Calculated properties

- low-density a-InGaZnO₄ (ρ = 5.24 g/cm³), O atom (bonded to 2 Ga and 1 Zn; 2.92 Å from the defect) at an O vacancy (charge 0; the missing O was bonded to 2 In and 1 Ga; nearest metals In at 2.4 Å, In at 2.5 Å, Ga at 3.1 Å, Ga at 3.4 Å and In at 3.5 Å): r2SCAN (remark: not checked against measurements; a learned potential made the glass; with the core hole its sign may differ) ΔE_B(O 1s, initial state) with respect to the pristine-film O average -0.10 eV, initial-state chemical shift of the O 1s XPS binding energy from the same atom's defect-free value -0.03 eV